First-principles data

crystal & space group & case & theory & result \\
\hline
NbOCl3 & P42/mnm & -3.6% biaxial strain in the (001) plane, other dimensions held & r2SCAN+D3(BJ) & theoretical lowest direct band-gap energy E_dir 2.825 eV \\
PbCaZr2O6 & P4/mmm & - & GGA-PBE & heat of formation -2.81 eV/atom \\